Q: What does HSE06 hybrid DFT give for the (B_Ge + V_Si) complex in zinc-blende Si0.5Ge0.5 in F-43m, #216 (an ordered alloy, charge -1, spin 1, about C3v symmetry, nucleus: B with 3 Si at 2.04 Å, part of the defect, 4.22 Å from the atom with the most spin) (remark: the ground state is unsure)?
A: The nuclear quadrupole coupling constant of ¹¹B is 4.05 MHz, the quadrupolar asymmetry parameter ηQ is 0.00 and the atomic spin population (Voronoi partitioning) is -0.004 electrons.

Q: What does HSE06 hybrid DFT give for the B_Si defect in 4H-SiC (4H polytype, charge 0, spin 1/2, on the hexagonal site of Si, about Cs symmetry, nucleus: B with 3 C at 1.65 to 1.66 Å, part of the defect, 2.41 Å from the atom with the most spin)?
A: The nuclear quadrupole coupling constant of ¹¹B is 3.81 MHz, the quadrupolar asymmetry parameter ηQ is 0.01, the atomic spin population (Voronoi partitioning) is 0.026 electrons, the local s-channel spin population (PAW-sphere projection) is -0.001 electrons and the p-projected spin magnetization within the atom's PAW sphere is 0.003 electrons.

Task: estimate the HSE06 hybrid DFT result for the V_B defect in cubic B1 N1 in F-43m, #216 (charge -1, spin 1, about Cs symmetry, nucleus: B with 4 N at 1.49 to 1.58 Å, 3.06 Å from the atom with the most spin).
Answer: nuclear quadrupole coupling constant of ¹¹B -0.86 MHz, quadrupolar asymmetry parameter ηQ 0.06, atomic spin population (Voronoi partitioning) -0.007 electrons, local s-channel spin population (PAW-sphere projection) -0.003 electrons and p-projected spin magnetization within the atom's PAW sphere -0.008 electrons

Q: What does r2SCAN on HSE06 geometries give for the (B_Si + Mg_Si) complex in alpha-quartz SiO2 in P3_221, #154 (charge 0, spin 1/2, about C1 symmetry, nucleus: B with 3 O at 1.35 to 1.38 Å, part of the defect, 3.04 Å from the atom with the most spin)?
A: The nuclear quadrupole coupling constant of ¹¹B is 3.32 MHz and the atomic spin population (Voronoi partitioning) is 0.000 electrons.

Q: What does HSE06 hybrid DFT give for the (B_Si + V_N) complex in orthorhombic N2 O1 Si2 in Cmc2_1, #36 (charge -1, spin 1/2, about C1 symmetry, nucleus: B with 1 O at 1.42 Å and 2 N at 1.50 to 1.54 Å, part of the defect and with the most spin) (remark: this charge is never the stable one)?
A: The nuclear quadrupole coupling constant of ¹¹B is 1.88 MHz, the quadrupolar asymmetry parameter ηQ is 0.33, the atomic spin population (Voronoi partitioning) is 0.280 electrons, the local s-channel spin population (PAW-sphere projection) is 0.019 electrons and the p-projected spin magnetization within the atom's PAW sphere is 0.106 electrons.

Q: What does HSE06 hybrid DFT give for the B_Hf defect in monoclinic HfO2 in P2_1/c, #14 (charge +1, spin 1, about C1 symmetry, nucleus: B with 3 O at 1.36 to 1.40 Å and 1 Hf at 2.55 Å, part of the defect, 3.08 Å from the atom with the most spin) (remark: a lower, rearranged state exists)?
A: The nuclear quadrupole coupling constant of ¹¹B is 3.45 MHz, the quadrupolar asymmetry parameter ηQ is 0.17, the atomic spin population (Voronoi partitioning) is -0.001 electrons and the p-projected spin magnetization within the atom's PAW sphere is -0.001 electrons.

Task: estimate the HSE06 hybrid DFT result for the (B_Si + C_Si) complex in beta-Si3N4 (charge +1, spin 1, about Cs symmetry, nucleus: B with 4 N at 1.55 to 1.61 Å, part of the defect, 1.61 Å from the atom with the most spin).
Answer: nuclear quadrupole coupling constant of ¹¹B 1.01 MHz, quadrupolar asymmetry parameter ηQ 0.15, atomic spin population (Voronoi partitioning) -0.018 electrons, local s-channel spin population (PAW-sphere projection) -0.007 electrons and p-projected spin magnetization within the atom's PAW sphere -0.020 electrons

Task: estimate the r2SCAN on HSE06 geometries result for the (B_Si + C_i) complex in diamond cubic Si in Fd-3m, #227 (charge 0, spin 1/2, about C2v symmetry, nucleus: B with 1 C at 1.47 Å and 2 Si at 2.04 Å, part of the defect, 1.47 Å from the atom with the most spin).
Answer: nuclear quadrupole coupling constant of ¹¹B 4.79 MHz and atomic spin population (Voronoi partitioning) -0.003 electrons